Simulation summary

Compound & Space group & System & Method & Result \\
\hline
Cd4STe3 & R3m & neutral Te vacancy (site 1 of 3), 32-atom cell, from the pure elements & MACE-MPA-0+D3(BJ) (machine-learned potential) & E$_{f}$ 2.32 eV \\
trigonal Co$_{5}$NiCu$_{4}$ & P3m1 & iridium incorporated on the cobalt sublattice ($\mathrm{Ir_{Co}}$) (site 1 of 5), 6.67% Ir & r2SCAN & density of states within about 0.4 eV of the Fermi energy 0.702 states/eV per atom; spin polarization P close to the Fermi level -56.59 %; cell spin magnetic moment 27.66 μ_B; maximum atom-resolved spin moment 1.914 μ_B \\